{"formula": "KYbCl3", "sg": "Pnma, no. 62", "xc": "GGA-PBE", "ΔHf [eV atom⁻¹]": -2.20}
{"formula": "Y3Al11", "sg": "Immm, no. 71", "xc": "GGA-PBE", "ΔHf [eV atom⁻¹]": -0.34}
{"formula": "FeRhIr", "sg": "P4/mmm, no. 123", "xc": "r²SCAN", "ΔHf [eV atom⁻¹]": -0.10}
{"formula": "Cu2AuAl", "sg": "P4/nmm, no. 129", "xc": "r²SCAN", "ΔHf [eV atom⁻¹]": -0.23}
{"formula": "Tl2Cu2TiS4", "sg": "P4_2/mcm, no. 132", "xc": "r2SCAN+rVV10", "ΔHf [eV atom⁻¹]": -0.83}
{"formula": "tetragonal barium tetrafluorostannate", "xc": "GGA-PBE", "ΔHf [eV atom⁻¹]": -3.09}
{"formula": "CsSr2Cr2F11", "sg": "I4/mmm", "xc": "r2SCAN+U", "ΔHf [eV atom⁻¹]": -3.53}
{"formula": "thallium(I) orthoborate", "sg": "P-62m, no. 189", "xc": "rev-vdW-DF2", "ΔHf [eV atom⁻¹]": -1.19}
{"formula": "Ti2MoIr3Ga3", "sg": "P6_3/mcm, no. 193", "xc": "GGA-PBE", "ΔHf [eV atom⁻¹]": -0.53}
{"formula": "KMg4P3", "sg": "R-3m, no. 166", "xc": "r²SCAN", "ΔHf [eV atom⁻¹]": -0.79}
{"formula": "SrBe2N2", "sg": "P4/mbm, no. 127", "xc": "r²SCAN", "ΔHf [eV atom⁻¹]": -1.20}
{"formula": "LiMgPtP", "sg": "P6_3mc, no. 186", "xc": "GGA-PBE", "ΔHf [eV atom⁻¹]": -0.65}
{"formula": "BaBeGe2S6", "sg": "C2, no. 5", "xc": "r2SCANh", "ΔHf [eV atom⁻¹]": -0.97}
{"formula": "Ni4Ga5", "sg": "C2/m, no. 12", "xc": "GGA-PBE", "ΔHf [eV atom⁻¹]": -0.37}
{"formula": "Be3OF4", "sg": "Ima2", "xc": "r²SCAN", "ΔHf [eV atom⁻¹]": -3.33}
{"formula": "BaMgAs", "sg": "I4/mmm", "xc": "r²SCAN", "ΔHf [eV atom⁻¹]": -0.95}